DFT results

DD-PBE0 on HSE06 geometries run on diamond cubic Si [Fd-3m], interstitial Nb, charge 0, spin 1/2, about C3v symmetry, nucleus: Si with 4 Si at 2.33 to 2.35 Å, 4.53 Å from the atom with the most spin, mean of 3 alike (remark: sensitive to the k-mesh; the isotropic part lacks core polarization) finished: ²⁹Si isotropic hyperfine coupling constant = -14.3 MHz, silicon-29 dipolar hyperfine coupling constant (A∥ − A_iso)/2 = -0.44 MHz
r²SCAN on HSE06 geometries run on 4H-SiC [P63mc], interstitial C next to interstitial H, 4H polytype, charge 0, spin 1/2, about Cs symmetry, nucleus: Si with 4 C at 1.81 to 1.89 Å, 2.59 Å from the atom with the most spin, mean of 2 alike (remark: the isotropic part lacks core polarization) finished: ²⁹Si isotropic hyperfine coupling constant = -90.0 MHz, silicon-29 dipolar hyperfine coupling constant (A∥ − A_iso)/2 = -6.95 MHz
r²SCAN on HSE06 geometries run on β-Si3N4 [P63/m], Mn on Si's site, charge -2, spin 5/2, about Cs symmetry, nucleus: Si with 4 N at 1.64 to 1.75 Å, 2.94 Å from the atom with the most spin, mean of 3 alike (remark: the isotropic part lacks core polarization) finished: ²⁹Si isotropic hyperfine coupling constant = -4.13 MHz, silicon-29 dipolar hyperfine coupling constant (A∥ − A_iso)/2 = -0.49 MHz